Calculated properties

| Formula | Space group | Method | Median optical transition energy [eV] |
|---|---|---|---|
| orthorhombic AlBIn2P4 | Amm2 | mTASK | 5.554 |